otherwise H-terminated Si(001)-(2×1), reaction C3H7* → H* + C3H6(g) (β-hydride elimination; the group's β H atom goes to the Si atom that bore the alkyl) at the two atoms of one dimer (Si-C3H7 and Si-H), calculated in a cell of 2.36 square nanometers; HSE06-D3(BJ)//r2SCAN+rVV10 (remark: its k-points omit Γ, so the gap may be too wide); slab ε_LUMO referenced to the vacuum level (after the step, any evolved gas removed) -3.22 eV
GaP(110) slab, otherwise clean, reaction C2H5* + H* → C2H6(g) (recombinative desorption) at two top atoms that face each other across a trough (Ga-C2H5 and P-H), calculated in a cell of 1.25 square nanometers; r2SCAN+rVV10 (remark: its k-points omit Γ, so the gap may be too wide); slab ε_LUMO referenced to the vacuum level (after the step, any evolved gas removed) -3.92 eV
α-cristobalite SiO2(101) with a single-silanol surface concentration of 4.9 × 10¹⁴ cm⁻², reaction O-Zr(NMe2)(OH)2* + H2O → O-Zr(OH)3* + HNMe2 (co-reactant's ligand exchange; following O-H* + Zr(NMe2)4 → O-Zr(NMe2)3* + HNMe2 and then O-Zr(NMe2)3* + H2O → O-Zr(NMe2)2(OH)* + HNMe2 and then O-Zr(NMe2)2(OH)* + H2O → O-Zr(NMe2)(OH)2* + HNMe2; the grafted Zr is bonded to one O and one OH of the surface), calculated in a cell of 1.63 square nanometers; HSE06-D3(BJ)//r2SCAN+rVV10; slab ε_LUMO referenced to the vacuum level (after the step, any evolved gas removed) -1.15 eV
(2×1)-reconstructed diamond(100) surface, each dimer carbon bonded to a single H, etch step (*C)2(*CH)CH + CF3(g) → (*C)2(*CH)C• + CHF3(g) (CF3• taking H), computational cell spanning 1.01 nm² in the surface plane; r2SCAN+rVV10 (remark: its k-points omit Γ, so the gap may be too wide); position of the slab's lowest empty electronic level after the step and loss of any gaseous product (vacuum level set to zero) -1.73 eV